DFT results

Task: estimate the r²SCAN result for Ca2Ni2O5 (Pbam).
Answer: cell volume per atom 11 Å^3/atom